DFT results

HSE06 gives Pd4Mg8Ca in C2/m, No. 12 a density of states within about 0.4 eV of the Fermi level of 0.365 states/eV per atom.
r²SCAN predicts that nitrogen at the oxygen position (N_{O}) in CrTiSr2O6 in Fm-3m, No. 225 (1/24 substitution) has a density of states within about 0.4 eV of the Fermi level of 0.184 states/eV per atom, a spin polarisation near the Fermi level of 99.42 %, a net spin moment of the cell of 7 μB and a largest spin moment on one atom of 1.840 μB.
PBEsol predicts that a neutral Al vacancy (next to 4 N) in Al5N4As in Cm (30-atom cell) has a density of states within about 0.4 eV of the Fermi level of 0.181 states/eV per atom.
PBEsol predicts that Rh2MnZr in P4/mmm, No. 123 (remark: not the ground state) has a density of states within about 0.4 eV of the Fermi level of 0.562 states/eV per atom, a spin polarisation near the Fermi level of -3.47 % and a largest spin moment on one atom of 3.821 μB.
PBEsol gives manganese at the iron position (Mn_{Fe}) (site 1 of 2) in Fe3LaSr2O9 in P-3m1, No. 164 (1/9 substitution) a density of states within about 0.4 eV of the Fermi level of 0.299 states/eV per atom, a spin polarisation near the Fermi level of -44.63 %, a net spin moment of the cell of 29.2 μB and a largest spin moment on one atom of 2.662 μB.
PBEsol gives a neutral W vacancy (site 3 of 3) in TaW5Mo2 in Pbam (32-atom cell) a density of states within about 0.4 eV of the Fermi level of 0.523 states/eV per atom.
GAM predicts that nickel at the cobalt position (Ni_{Co}) in Co4FeTi in F-43m, No. 216 (1/16 substitution) (remark: doubtful) has a density of states within about 0.4 eV of the Fermi level of 1.148 states/eV per atom, a spin polarisation near the Fermi level of -62.52 %, a net spin moment of the cell of 31.43 μB and a largest spin moment on one atom of 2.935 μB.
rVV10 gives ordered PdSe1.75S0.25 in P3m1, No. 156 a density of states within about 0.4 eV of the Fermi level of 0.428 states/eV per atom and an energy of mixing from PdSe2 and PdS2 in the P-3m1 structure of 1.751 meV/atom.